compound & system & method & shortest N(adsorbate)-Cu(surface) bond length [Å] \\
\hline
HNMe2 adsorbed on bare Cu(111) & coverage 1.14 per nm², intact & rev-vdW-DF2 & 2.15 \\